First-principles data

With a learned potential, Reuss's bound at 300 K, on a structure that the potential relaxed and DFT didn't, we obtain for CoP4Si3 in I-42m, #121 a Reuss bulk modulus at 300 K by a learned potential of 110.7 GPa.
Calculations on N2ScTi in R-3m, #166 with r2SCAN meta-GGA yield a volume of 10.3 Å³/atom.
With r2SCAN meta-GGA, we obtain for MgN3WZn in Cc, #9 a density of 6.98 g/cm³, a cohesive energy of 4.80 eV/atom and a states at Fermi level of 0.233 per eV per atom.
With r2SCAN+rVV10, we obtain for BiTe2Se in Cmcm a volume of 29.1 Å³/atom.
Calculations on Cl2Sc in R3m, #160 with GGA-PBEsol yield a volume of 23.2 Å³/atom.
With PBEsol, Reuss's bound at 300 K, we obtain for rock-salt ScAs in Fm-3m a Reuss bulk modulus at 300 K by PBEsol of 89 GPa.
With vdW-DF-cx, we obtain for ClMoN in C2/m, #12 a theoretical band gap of 0.00 eV.
With r2SCAN+rVV10, we obtain for KI2Cl in P2/m a static permittivity of 18.8.
With r2SCAN+rVV10, we obtain for BaHg2Bi in Fm-3m a volume of 30.4 Å³/atom.
With HSE06 hybrid DFT, we obtain for AlF3H3K2Li in R-3m, #166 a theoretical least direct gap of 4.93 eV.
With r2SCAN linear response, Monte Carlo, we obtain for NiAs-type MnSe (transition: Néel) a Néel temperature by linear response of 480 K. Measurements on MnSe (Fm-3m) find a Néel temperature of 150 K (approximate).
With r2SCAN+rVV10, we obtain for Na5Sb4Sn in P4/m, #83 a width of the clear window above the lowest plasmon of 0.00 eV, a width of the hyperbolic range of photon energy of 2.25 eV, a chroma C* of 0.00, a lightness L* of 85, a redness a* of 0.00 and a yellowness b* of 0.00.
With r2SCAN+rVV10, we obtain for INaO6Sr2 in R-3, #148 a lowest optical vibration at Γ of 41 cm⁻¹, a highest vibration at Γ, with the longitudinal shift of 770 cm⁻¹ and a mean frequency of the polar vibrations of 144 cm⁻¹.
Calculations on NbReO6 in R3 with HSE06 hybrid DFT yield a theoretical band gap of 3.21 eV.
With HSE06 hybrid DFT, we obtain for BeBiHSr in P3m1, #156 a theoretical band gap of 1.82 eV.
With r2SCAN meta-GGA, we obtain for H2Pd3Sr in R-3m, #166 a net moment of 0.00 μB/atom.